HSE06 (partly with r2SCAN force constants) + T-matrix and Boltzmann transport gives a P interstitial defect (P_i) in 3C-SiC (charge +5, no free-carrier scattering, 1e20 defects/cm³) (remark: the same calculation in r2SCAN missed its lab check on dopants that give free carriers; the defect's scattering is probably a little low; may not be converged in the phonon mesh) a κL at 200 K of 418 W m⁻¹ K⁻¹, a κL at 400 K of 203 W m⁻¹ K⁻¹ and a κL at 600 K of 140 W m⁻¹ K⁻¹.
PBEsol (partly with r2SCAN force constants) + T-matrix and Boltzmann transport gives a Ge-on-P substitution (Ge_P) in c-BP (charge -1, no free-carrier scattering, 1e20 defects/cm³) (remark: the same calculation in r2SCAN missed its lab check on dopants that give free carriers) a κL at 200 K of 330 W m⁻¹ K⁻¹, a κL at 400 K of 147 W m⁻¹ K⁻¹ and a κL at 600 K of 102 W m⁻¹ K⁻¹.
r2SCAN + T-matrix and Boltzmann transport gives an Al-on-In substitution (Al_In) in bixbyite In2O3 (Ia-3) (S6-symmetric In site, neutral, 1e20 defects/cm³) (remark: this method missed its lab check) a κL at 200 K of 21.1 W m⁻¹ K⁻¹, a κL at 400 K of 9.26 W m⁻¹ K⁻¹ and a κL at 600 K of 6.18 W m⁻¹ K⁻¹.
HSE06 (partly with r2SCAN force constants) + T-matrix and Boltzmann transport gives a Ti interstitial defect (Ti_i) in diamond (C) (neutral, 1e20 defects/cm³) (remark: the same calculation in r2SCAN missed its lab check; from a small supercell, whose images affect the defect strongly) a κL at 200 K of 1080 W m⁻¹ K⁻¹, a κL at 400 K of 420 W m⁻¹ K⁻¹ and a κL at 600 K of 343 W m⁻¹ K⁻¹.
r2SCAN + T-matrix and Boltzmann transport gives a Mo-on-Ga substitution (Mo_Ga) in hexagonal GaN (charge +3, no free-carrier scattering, 1e20 defects/cm³, averaged over directions) (remark: this method missed its lab check on dopants that give free carriers; the defect's scattering is probably a little low) a κL at 200 K of 193 W m⁻¹ K⁻¹, a κL at 400 K of 93.4 W m⁻¹ K⁻¹ and a κL at 600 K of 64.6 W m⁻¹ K⁻¹.
r2SCAN + T-matrix and Boltzmann transport predicts that Sb on Si's site in β-Si3N4 (P63/m) (charge -1, Sb relaxed off the site, like an interstitial beside a vacancy, no free-carrier scattering, 1e20 defects/cm³, averaged over directions) (remark: this method missed its lab check on dopants that give free carriers; the defect's scattering is probably a little low; this method makes the pure crystal's conductivity far too high) has a κL at 200 K of 84.9 W m⁻¹ K⁻¹, a κL at 400 K of 53.1 W m⁻¹ K⁻¹ and a κL at 600 K of 40.3 W m⁻¹ K⁻¹.
HSE06 (partly with r2SCAN force constants) + T-matrix and Boltzmann transport gives interstitial P in zinc-blende GaAs (F-43m) (charge +1, no free-carrier scattering, 1e20 defects/cm³) (remark: the same calculation in r2SCAN missed its lab check on dopants that give free carriers; the defect's scattering is probably a little low; from a small supercell, whose images affect the defect strongly) a κL at 200 K of 23.5 W m⁻¹ K⁻¹, a κL at 400 K of 14.9 W m⁻¹ K⁻¹ and a κL at 600 K of 11.1 W m⁻¹ K⁻¹.
PBEsol (partly with r2SCAN force constants) + T-matrix and Boltzmann transport gives a N interstitial defect (N_i) in zinc-blende BAs (charge +1, no free-carrier scattering, 1e20 defects/cm³) (remark: the same calculation in r2SCAN missed its lab check on dopants that give free carriers; from a small supercell, whose images affect the defect strongly; rough, as an atom is too loosely held to be harmonic; rough, as its distortion may be an artifact of one k-point) a κL at 200 K of 173 W m⁻¹ K⁻¹, a κL at 400 K of 115 W m⁻¹ K⁻¹ and a κL at 600 K of 91.6 W m⁻¹ K⁻¹.